Compound & Space group & System & Functional & ΔH_f [eV per atom] & measured \\
\hline
OsV2O6 & P-421m, No. 113 & treated as non-magnetic & r2SCAN & -2.08 & - \\
ZrIrB2 & Pnma & - & r2SCAN & -0.79 & - \\
TiW3Mn4 & Im-3m, No. 229 & - & r2SCAN & 0.11 & - \\
VSe2 & Pa-3, No. 205 & - & r2SCAN+D4 & -0.83 & - \\
S & R-3, No. 148 & - & HSE06+D3 & 0.03 & S (monoclinic β, P21/c): formation enthalpy = 0.3 kJ/mol (relative to rhombic sulfur) \\
Co2TiIn & Pmma, No. 51 & - & r2SCAN & -0.10 & - \\
SrLa2CuO5 & Pnma, No. 62 & - & r2SCAN & -2.83 & - \\
VCo & Pm-3m, No. 221 & - & r2SCAN+rVV10 & -0.15 & - \\
Co3NiAlSi3 & P21, No. 4 & - & r2SCAN & -0.51 & - \\
NaMnO2 & C2/c & - & r2SCAN & -2.04 & - \\
NaY3FeOs3O14 & R-3m, No. 166 & - & r2SCAN+U & -2.34 & - \\
ilmenite-type MnTiO3 & - & - & r2SCAN+U & -2.84 & formation enthalpy = -1360.1 kJ/mol (pyrophanite, 298.15 K) \\
Cu3FeRh4O9 & P-6m2, No. 187 & - & r2SCAN+U & -1.00 & - \\
RbCuCoO2 & P21, No. 4 & - & r2SCAN+U & -1.11 & - \\
Cr6Ru & Fmmm, No. 69 & - & r2SCAN & 0.08 & - \\
MgInN & P-3m1, No. 164 & - & r2SCAN & -0.40 & - \\